Task: estimate the r2SCAN result for tetragonal Be2SnGeAs4 in #82.
Answer: 5s-projected electron count per Sn site in the occupied bands 1.3, occupied Sn 5s band centre relative to the VBM -7.87 eV, 5p-projected electron count per Sn site in the occupied bands 2.2, 4s-projected electron count per Ge site in the occupied bands 1.3, occupied Ge 4s band centre relative to the VBM -9.31 eV and 4p-projected electron count per Ge site in the occupied bands 2.4

Task: estimate the r2SCAN result for Nb5Sn in Cmmm.
Answer: 4d-projected electron count per Nb site in the occupied bands 4.3, normalized first moment of the occupied Nb 4d projected density of states about EF -1.82 eV, 5s-projected electron count per Sn site in the occupied bands 1.2, normalized first moment of the occupied Sn 5s projected density of states about EF -8.42 eV, 5p-projected electron count per Sn site in the occupied bands 2.9 and normalized first moment of the occupied Sn 5p projected density of states about EF -3.30 eV

Task: estimate the r2SCAN result for triclinic Ni4Pt2Ga in #1.
Answer: 3d-projected electron count per Ni site in the occupied bands 8.8, normalized first moment of the occupied Ni 3d projected density of states about EF -2.00 eV, 5d-projected electron count per Pt site in the occupied bands 9.0, normalized first moment of the occupied Pt 5d projected density of states about EF -3.87 eV, 4s-projected electron count per Ga site in the occupied bands 1.2 and normalized first moment of the occupied Ga 4s projected density of states about EF -7.83 eV

Task: estimate the r²SCAN+rVV10 result for C8H12N6NiO6 in P21/c.
Answer: 2p-projected electron count per N site in the occupied bands 3.4, occupied N 2p band centre relative to the VBM -5.55 eV, 1s-projected electron count per H site in the occupied bands 0.6 and occupied H 1s band centre relative to the VBM -7.08 eV

Q: What does r2SCAN give for TlCeMnS3 in Pnma?
A: The 3d-projected electron count per Mn site in the occupied bands is 5.3, the occupied Mn 3d band centre relative to the VBM is -3.34 eV, the 3p-projected electron count per S site in the occupied bands is 4.8 and the occupied S 3p band centre relative to the VBM is -3.25 eV.

Task: estimate the r2SCAN result for SrCaAg2 in Amm2.
Answer: 4d-projected electron count per Ag site in the occupied bands 9.9 and normalized first moment of the occupied Ag 4d projected density of states about EF -5.09 eV

Q: What does r2SCAN give for monoclinic Pd8AsTe2 in #12?
A: The 4d-projected electron count per Pd site in the occupied bands is 9.3, the normalized first moment of the occupied Pd 4d projected density of states about EF is -2.96 eV, the 4s-projected electron count per As site in the occupied bands is 1.6, the normalized first moment of the occupied As 4s projected density of states about EF is -12.20 eV, the 4p-projected electron count per As site in the occupied bands is 3.4 and the normalized first moment of the occupied As 4p projected density of states about EF is -4.89 eV.

Q: What does r²SCAN+rVV10 give for AsPO4 in P21/m?
A: The 4s-projected electron count per As site in the occupied bands is 1.6, the occupied As 4s band centre relative to the VBM is -6.94 eV, the 4p-projected electron count per As site in the occupied bands is 1.6, the occupied As 4p band centre relative to the VBM is -4.73 eV, the 3p-projected electron count per P site in the occupied bands is 1.1 and the occupied P 3p band centre relative to the VBM is -5.61 eV.

Task: estimate the r2SCAN result for LaPd4In6 in I-42m.
Answer: 5d-projected electron count per La site in the occupied bands 2.1, normalized first moment of the occupied La 5d projected density of states about EF -2.23 eV, 4f-projected electron count per La site in the occupied bands 0.2, normalized first moment of the occupied La 4f projected density of states about EF -1.49 eV, 4d-projected electron count per Pd site in the occupied bands 9.3 and normalized first moment of the occupied Pd 4d projected density of states about EF -3.27 eV

Task: estimate the r²SCAN+rVV10 result for monoclinic Ba3In2As4 in #15.
Answer: 5p-projected electron count per Ba site in the occupied bands 6.0, occupied Ba 5p band centre relative to the VBM -13.41 eV, 5s-projected electron count per In site in the occupied bands 1.1, occupied In 5s band centre relative to the VBM -5.96 eV, 5p-projected electron count per In site in the occupied bands 1.9 and 4s-projected electron count per As site in the occupied bands 1.7

Q: What does r²SCAN+U give for Ca2HfMoO6 in P21/c?
A: The 5d-projected electron count per Hf site in the occupied bands is 1.8, the occupied Hf 5d band centre relative to the VBM is -4.55 eV, the 4d-projected electron count per Mo site in the occupied bands is 3.7, the occupied Mo 4d band centre relative to the VBM is -3.91 eV, the 2p-projected electron count per O site in the occupied bands is 5.1 and the occupied O 2p band centre relative to the VBM is -3.59 eV.

Task: estimate the r2SCAN result for tetragonal AgCu2SbS4 in #121.
Answer: 5p-projected electron count per Sb site in the occupied bands 2.5, 3p-projected electron count per S site in the occupied bands 4.8 and normalized first moment of the occupied S 3p projected density of states about EF -4.15 eV

Task: estimate the r2SCAN result for monoclinic RbTlGe2F6 in #15.
Answer: 4p-projected electron count per Rb site in the occupied bands 6.0, occupied Rb 4p band centre relative to the VBM -9.15 eV, 6s-projected electron count per Tl site in the occupied bands 1.9, occupied Tl 6s band centre relative to the VBM -2.89 eV, 6p-projected electron count per Tl site in the occupied bands 0.5 and occupied Tl 6p band centre relative to the VBM -2.92 eV

Task: estimate the r²SCAN+rVV10 result for C16H18Au2Cl2S2 in P21/c.
Answer: 3p-projected electron count per Cl site in the occupied bands 5.6 and occupied Cl 3p band centre relative to the VBM -1.74 eV

Task: estimate the r²SCAN+rVV10 result for monoclinic Cs6Au3I2Br in #12.
Answer: 4p-projected electron count per Br site in the occupied bands 5.8 and occupied Br 4p band centre relative to the VBM -1.29 eV

Q: What does r2SCAN give for monoclinic CaPdAl11 in #12?
A: The 4d-projected electron count per Pd site in the occupied bands is 9.3, the normalized first moment of the occupied Pd 4d projected density of states about EF is -4.65 eV, the 3p-projected electron count per Al site in the occupied bands is 2.2 and the normalized first moment of the occupied Al 3p projected density of states about EF is -4.28 eV.

Q: What does r2SCAN give for cubic Tm4RhIn in #216?
A: The 5d-projected electron count per Tm site in the occupied bands is 2.0, the normalized first moment of the occupied Tm 5d projected density of states about EF is -1.76 eV, the 4d-projected electron count per Rh site in the occupied bands is 8.4, the normalized first moment of the occupied Rh 4d projected density of states about EF is -2.84 eV, the 5s-projected electron count per In site in the occupied bands is 1.1 and the normalized first moment of the occupied In 5s projected density of states about EF is -5.95 eV.

Q: What does r2SCAN give for tetragonal La2Cu4Ga3Ge in #115?
A: The 5d-projected electron count per La site in the occupied bands is 2.2, the normalized first moment of the occupied La 5d projected density of states about EF is -2.40 eV, the 4f-projected electron count per La site in the occupied bands is 0.2, the normalized first moment of the occupied La 4f projected density of states about EF is -1.77 eV, the 3d-projected electron count per Cu site in the occupied bands is 9.7 and the normalized first moment of the occupied Cu 3d projected density of states about EF is -3.29 eV.

Q: What does r²SCAN+rVV10 give for rhombohedral Pb7PoBr12 in #148?
A: The 6s-projected electron count per Pb site in the occupied bands is 2.0, the occupied Pb 6s band centre relative to the VBM is -6.87 eV, the 6p-projected electron count per Pb site in the occupied bands is 1.4, the 6p-projected electron count per Po site in the occupied bands is 4.4, the occupied Po 6p band centre relative to the VBM is -1.04 eV and the 4p-projected electron count per Br site in the occupied bands is 5.4.

Q: What does r²SCAN+rVV10 give for C18H14OS2 in P-1?
A: The 3p-projected electron count per S site in the occupied bands is 3.7 and the occupied S 3p band centre relative to the VBM is -3.72 eV.

Task: estimate the r2SCAN result for monoclinic V4Rh2Pt3 in #12.
Answer: 3d-projected electron count per V site in the occupied bands 3.8, normalized first moment of the occupied V 3d projected density of states about EF -2.03 eV, 4d-projected electron count per Rh site in the occupied bands 8.3, normalized first moment of the occupied Rh 4d projected density of states about EF -3.15 eV, 5d-projected electron count per Pt site in the occupied bands 8.9 and normalized first moment of the occupied Pt 5d projected density of states about EF -4.24 eV

Q: What does r2SCAN give for monoclinic LaMg11Al in #12?
A: The 5d-projected electron count per La site in the occupied bands is 3.1, the normalized first moment of the occupied La 5d projected density of states about EF is -1.32 eV, the 4f-projected electron count per La site in the occupied bands is 0.1, the normalized first moment of the occupied La 4f projected density of states about EF is -0.94 eV, the 3p-projected electron count per Al site in the occupied bands is 3.6 and the normalized first moment of the occupied Al 3p projected density of states about EF is -2.51 eV.

Task: estimate the r2SCAN result for tetragonal Sr4PdPt in #123.
Answer: 4d-projected electron count per Pd site in the occupied bands 9.8, normalized first moment of the occupied Pd 4d projected density of states about EF -2.82 eV, 5d-projected electron count per Pt site in the occupied bands 9.6 and normalized first moment of the occupied Pt 5d projected density of states about EF -2.92 eV

Q: What does r2SCAN give for Ag5GaAl in Cmcm?
A: The 3p-projected electron count per Al site in the occupied bands is 2.6 and the normalized first moment of the occupied Al 3p projected density of states about EF is -3.39 eV.